DFT results

- Hf2Rh4Pd2B (space group I4/mmm): DFT (r2SCAN) bulk modulus 228 GPa
- tetragonal Sr2Ni3PdGe4 (space group No. 115): DFT (r2SCAN) bulk modulus 93 GPa
- rhombohedral MgIn4SnSe8 (space group No. 160): r²SCAN+rVV10 bulk modulus 56 GPa
- Sr4CaAl9 (space group R-3m): DFT (r2SCAN) bulk modulus 46 GPa
- rhombohedral ordered Mg2Ge0.5Si0.5 (space group No. 166): DFT (r2SCAN) bulk modulus 57 GPa
- tetragonal YMn4Al8 (space group No. 139): DFT (r2SCAN) bulk modulus 96 GPa
- cubic thallium tantalum selenide (Tl3TaSe4) (space group No. 217): r²SCAN+rVV10 bulk modulus 26 GPa
- tetragonal PdAg4Au5 (space group No. 123): DFT (r2SCAN) bulk modulus 134 GPa
- rhombohedral Sc3Ni7Ga2 (space group No. 166): DFT (r2SCAN) bulk modulus 154 GPa
- tetragonal Ba2ZrMoO6 (space group No. 139): r²SCAN+U bulk modulus 169 GPa
- hexagonal strontium oxychloride (Sr4OCl6) (space group No. 186): r²SCAN+rVV10 bulk modulus 42 GPa
- MnSnF6 (space group R-3): r²SCAN+U bulk modulus 16 GPa
- triclinic C12H10Cl2N2 (space group No. 2): r²SCAN+rVV10 bulk modulus 13 GPa
- triclinic YPSe3S (space group No. 2): r²SCAN+rVV10 bulk modulus 19 GPa
- monoclinic OsSbTe (space group No. 14): DFT (r2SCAN) bulk modulus 132 GPa
- tetragonal Sr2CoScPO3 (space group No. 129): DFT (r2SCAN) bulk modulus 106 GPa
- YAgGa2Al (space group I-4m2): DFT (r2SCAN) bulk modulus 91 GPa
- LaMg7Zn5 (space group Imm2): DFT (r2SCAN) bulk modulus 55 GPa
- orthorhombic nickel tantalate (NiTa2O6) (space group No. 60): r²SCAN+U bulk modulus 172 GPa
- trigonal Bi2Te (space group No. 164): r²SCAN+rVV10 bulk modulus 35 GPa
- Ag3CoF6 (space group P21/c): r²SCAN+U bulk modulus 63 GPa
- tetragonal CaPt2Ga2 (space group No. 129): DFT (r2SCAN) bulk modulus 119 GPa
- tetragonal La2Pd4AlSi3 (space group No. 115): DFT (r2SCAN) bulk modulus 125 GPa
- monoclinic Na3InS3 (space group No. 15): r²SCAN+rVV10 bulk modulus 29 GPa
- orthorhombic Ba4Pt3Cu (space group No. 25): DFT (r2SCAN) bulk modulus 38 GPa
- monoclinic LaAsO (space group No. 11): DFT (r2SCAN) bulk modulus 46 GPa
- LaCoNi2Ga4 (space group R-3m): DFT (r2SCAN) bulk modulus 108 GPa
- tetragonal Ti4CrBi2 (space group No. 140): DFT (r2SCAN) bulk modulus 72 GPa
- Mn2Ni (space group I41/amd): DFT (r2SCAN) bulk modulus 121 GPa
- orthorhombic BaFe3(PO4)3 (space group No. 74): r²SCAN+U bulk modulus 114 GPa
- monoclinic Ca2InIrO6 (space group No. 14): DFT (r2SCAN) bulk modulus 162 GPa
- cubic Mn4Ir7Ge6 (space group No. 229): DFT (r2SCAN) bulk modulus 193 GPa